Within PBE, TaNbO5 (P1) (P1 order with 33% unlike pairs) (remark: doubtful: the cells may differ in a second way, such as a distortion that only some of them made, so their differences needn't come from the stated change) is found to have an energy relative to the Pm order of -8.806 meV/atom. Within rev-vdW-DF2, HfTaC2 (P2/m) (P4/mmm order) (remark: doubtful: it includes the strain energy of another functional's geometry) is found to have an energy relative to the Pm order of 15.52 meV/atom. Within PBEsol+D3, Bi3 Sb1 Te6 (C2/m, #12) (remark: doubtful: it includes the strain energy of another functional's geometry) is found to have an energy relative to the Pm order of -0.344 meV/atom. Within PBEsol, InAlAsSb (Ima2) (Cm order) is found to have an energy relative to the Pm order of -1.288 meV/atom. Al1 Ga1 In2 Sb4 (Pmm2, #25) was studied in PET-OMat-S (machine-learned potential), where its energy relative to the Pm order equals 3.775 meV/atom. ordered Mg₀.₅Zn₀.₅O (Cm, #8) (P3m1-ordered) was studied in r2SCAN (remark: doubtful: it includes the strain energy of another functional's geometry), where its energy relative to the Pm order equals -1.376 meV/atom. Within r2SCAN+D3(BJ), In2Al2SbPAs2 (P1) (P1 order with 67% unlike pairs) (remark: doubtful: it includes the strain energy of another functional's geometry) is found to have an energy relative to the Pm order of -1.793 meV/atom. Ta2NbCN2 (Cm) (Cm order with 56% unlike pairs) was studied in r2SCAN (remark: doubtful: it includes the strain energy of another functional's geometry), where its energy relative to the Pm order equals -2.334 meV/atom. ordered Al₀.₅Ga₀.₅As (Pmn2₁, #31) was studied in GFN1-xTB (tight binding), where its energy relative to the Pm order equals -1.333 meV/atom. ordered CdS₀.₅Se₀.₅ (Pmc2₁, #26) (ordered, space group Pmc21, 25% unlike pairs) was studied in PET-MAD-S 1.6 (machine-learned potential), where its energy relative to the Pm order equals 1.905 meV/atom. Al1 B2 N4 Sc1 (P1, #1) (ordered, space group P1, 67% unlike pairs) was studied in MACE-MPA-0 (machine-learned potential) (remark: doubtful: the cells may differ in a second way, such as a distortion that only some of them made, so their differences needn't come from the stated change), where its energy relative to the Pm order equals -315.2 meV/atom. Within AM05, ordered W₀.₃₇₅Mo₀.₆₂₅N (Pmm2, #25) (ordered, space group Pmm2, 56% unlike pairs) (remark: doubtful: it includes the strain energy of another functional's geometry) is found to have an energy relative to the Pm order of -0.393 meV/atom.